Simulation summary

Compound & Space group & Theory & Volume per atom [Å³ per atom] \\
\hline
rhombohedral Mg3Ag4TeO8 & R-3m, rhombohedral & r2SCANh & 12.8 \\
tetragonal Al4CoCs2Si2 & I4/mmm, tetragonal & r2SCAN+rVV10 & 23.2 \\
Pd3Au7 & C2/m & DFT (r2SCAN) & 16.7 \\
A15 SnMo3 & Pm-3n, cubic & DFT (r2SCAN) & 16.5 \\
triclinic ZrPbCa2O6 & P-1, triclinic & DFT (r2SCAN) & 14.1 \\
hexagonal NaBC & P-6m2, hexagonal & DFT (r2SCAN) & 9.4 \\
orthorhombic MgRb2O2 & Ibam, orthorhombic & hybrid DFT (HSE06) & 19.1 \\
triclinic Ti6Mg22O27 & P-1, triclinic & DFT (r2SCAN) & 9.5 \\